Calculated properties

r2SCAN + transition-state theory gives H_i in a-In-Ga-Zn-O (In:Ga:Zn = 2:1:3) (simulation cell of 162 atoms, sample ID 5) (remark: a learned potential made the glass; not checked against measurements) a H/D diffusivity ratio, D_H/D_D, at 100 °C of 1.7, a H/D diffusivity ratio, D_H/D_D, at 200 °C of 1.7, a H/D diffusivity ratio, D_H/D_D, at 300 °C of 1.6 and a H/D diffusivity ratio, D_H/D_D, at 400 °C of 1.5.